At the r²SCAN level, α-PbO2-type CaCl$_{2}$ shows a bulk modulus of 32 GPa.
According to HSE12s, monoclinic InGaSSe$_{2}$ [Cc, monoclinic] has a bulk modulus of 26 GPa.
At the LDA level, tetragonal ordered HgSn0.5Si0.5Sb2 [#82] shows a bulk modulus of 51 GPa.
According to HISS, rhombohedral Hf$_{2}$WAl$_{3}$ [R-3m, rhombohedral] has a bulk modulus of 161 GPa.